DFT results

Within GGA-PBE, PdAuPb8 (C222) (remark: doubtful: the cell and its end members may not have kept one structure) is found to have an enthalpy of mixing ΔH_mix from the Ccce end members AuPb₄ and PdPb₄ of 0.451 meV/atom.